crystal	symmetry	system	method	remark	surface energy [J m⁻²]
trigonal Te	P3221	(0001) surface, 21.8 Å film	r2SCAN+rVV10	doubtful: it includes the strain energy of another functional's geometry	0.60
CsCl-type cesium hydride	#221	(110) surface, film thickness 13.6 Å	DFT (LDA)	doubtful: it includes the strain energy of another functional's geometry	0.25
GeSiO4	#7	(010) surface, film thickness 15.3 Å	DFT-PBEsol	-	1.77
FePtNi2	#47	(110) surface, film thickness 8.5 Å	EAM (force field)	-	2.19
dicalcium nitride	#166	(11-20) surface, film thickness 8.9 Å	PET-OMAD-S (machine-learned potential)	-	0.69
LuZrAu4	#12	(100) surface, film thickness 13.3 Å	DFT-r2SCAN	doubtful: it includes the strain energy of another functional's geometry	1.59
RbF	Fm-3m	(001) surface, 13.7 Å film	LAK	doubtful: it includes the strain energy of another functional's geometry	0.21
α-PbO2-type germania	-	(010) surface, film thickness 13.5 Å	DFT-PBE	-	1.22
LiAg3Pd2H4	#38	(010) surface, film thickness 6.9 Å	DFT-r2SCAN	doubtful: it includes the strain energy of another functional's geometry	0.65
CdHg4S5	Imm2	(100) surface, 6.2 Å film	DFT-PBEsol	-	0.31
Ni3Cu2Al5	#123	(110) surface, film thickness 8.3 Å	PET-OMat-S (machine-learned potential)	-	1.32
Rb4HCl3	P4/mmm	(110) surface, 6.5 Å film	DFT-PBEsol	-	0.11
tin(II) fluoride	#225	(111) surface, film thickness 16.7 Å	SevenNet-l3i5 (machine-learned potential)	-	0.05
B2 IrAl	#221	(110) surface, film thickness 6.3 Å	DFT-PBE	doubtful: it includes the strain energy of another functional's geometry	2.12
B2 nickel monoaluminide	-	(110) surface, film thickness 14.3 Å	DFT-PBE	-	1.59
Ni3Sn2Sb2	C2/m	(001) surface, 5.1 Å film	DFT-PBEsol	-	0.80
Sc2InAl2N5	#12	(100) surface, film thickness 17.6 Å	DFT-PBEsol	-	2.88
tantalum hemicarbide	#166	(11-20) surface, film thickness 6.2 Å	SevenNet-0 (machine-learned potential)	-	3.02
LiSr2Ge3	#58	(010) surface, film thickness 17.6 Å	PET-OMat-S (machine-learned potential)	-	0.34
PdAsSe	P213	(110) surface, 4.3 Å film	WC	doubtful: it includes the strain energy of another functional's geometry	0.82
HfWTe8	P422	(100) surface, 6.6 Å film	DFT-PBE	-	0.13
D019 MgCd3	-	(0001) surface, film thickness 12.6 Å	DFT-r2SCAN	doubtful: it includes the strain energy of another functional's geometry	0.49
Al5As4Sb	#160	(11-20) surface, film thickness 8.2 Å	DFT-PBEsol	-	0.71
tin(IV) sulfide	#122	(110) surface, film thickness 7.8 Å	DFT-r2SCAN	-	0.61
TaGeSi	#153	(0001) surface, film thickness 6.6 Å	DFT-PBEsol	-	2.30
BaAg2HfO4	#12	(010) surface, film thickness 8.5 Å	DFT-PBEsol	-	0.51
W2Mo	#69	(001) surface, film thickness 20.0 Å	EAM (force field)	-	2.68
CoNiSi2	#4	(100) surface, film thickness 4.5 Å	PET-OMAD-S (machine-learned potential)	-	1.50
Al5PAs4	R3m	(11-20) surface, 6.0 Å film	DFT-PBE	-	0.78
CsKTe3	#36	(110) surface, film thickness 13.9 Å	DFT-PBE	-	0.13
BaSr4O5	#71	(010) surface, film thickness 7.8 Å	DFT-PBEsol	-	0.51
TiTaSi2	#166	(11-20) surface, film thickness 3.6 Å	PET-OMat-S (machine-learned potential)	-	1.74